CoPdB2 (P21/c), -2% uniaxial strain along [010] / PBEsol / longest B–neighbour distance in the first coordination sphere: 1.830 Å / average lateral strain: 0.904 %
CoNiB (No. 39), -1.5% biaxial strain in the (100) plane / PBEsol / longest B–neighbour distance in the first coordination sphere: 2.124 Å / ε$_{zz}$ (z normal to the (100) plane): 1.354 %
In$_2$Al$_2$BP$_5$ (No. 8), +1.2% biaxial strain in the (010) plane / HSE06 / longest B–neighbour distance in the first coordination sphere: 2.191 Å / ε$_{zz}$ (z normal to the (010) plane): -0.725 %
Mn$_3$AlB$_4$ (No. 47), +1% biaxial strain in the (001) plane / PBEsol / longest B–neighbour distance in the first coordination sphere: 1.734 Å / ε$_{zz}$ (z normal to the (001) plane): -0.634 %
C$_4$H$_{12}$Al$_2$B$_{12}$Cl$_{12}$ (No. 14), at 3 GPa / HSE06+D3 / longest B–neighbour distance in the first coordination sphere: 1.798 Å / change in cell volume: -17.02 %
C$_5$H$_5$BO$_4$ (No. 14), +2.4% biaxial strain in the (001) plane / r²SCAN+D3(BJ) / longest B–neighbour distance in the first coordination sphere: 1.363 Å
MnB$_4$ (No. 71), +1.2% biaxial strain in the (100) plane / PBEsol / longest B–neighbour distance in the first coordination sphere: 2.185 Å / ε$_{zz}$ (z normal to the (100) plane): -0.510 %
IrB (No. 63), +3% biaxial strain in the (010) plane / r2SCAN / longest B–neighbour distance in the first coordination sphere: 2.397 Å / ε$_{zz}$ (z normal to the (010) plane): -2.326 %
CaB$_4$O$_7$ (No. 63), +2.4% biaxial strain in the (001) plane / r2SCAN / longest B–neighbour distance in the first coordination sphere: 1.724 Å / ε$_{zz}$ (z normal to the (001) plane): -1.366 %
Nb$_3$B$_4$ (No. 71), +3.6% uniaxial strain along [100] / r2SCAN / longest B–neighbour distance in the first coordination sphere: 1.896 Å / average lateral strain: -0.720 %
Ga$_2$BPAs$_2$ (No. 44), +1% biaxial strain in the (001) plane / HSE06 / longest B–neighbour distance in the first coordination sphere: 2.141 Å / ε$_{zz}$ (z normal to the (001) plane): -0.688 %
Mn$_3$B$_4$ (No. 71) / PBEsol / longest B–neighbour distance in the first coordination sphere: 1.759 Å
FeCoNi$_6$B$_4$ (No. 38), at 4 GPa / r2SCAN / longest B–neighbour distance in the first coordination sphere: 2.179 Å / change in cell volume: -1.507 %
Al3GaBP5 (Cm), +1% uniaxial strain along [001] / HSE06 / longest B–neighbour distance in the first coordination sphere: 2.153 Å / average lateral strain: -0.299 %
FeB$_4$ (No. 58) / r2SCAN / longest B–neighbour distance in the first coordination sphere: 2.124 Å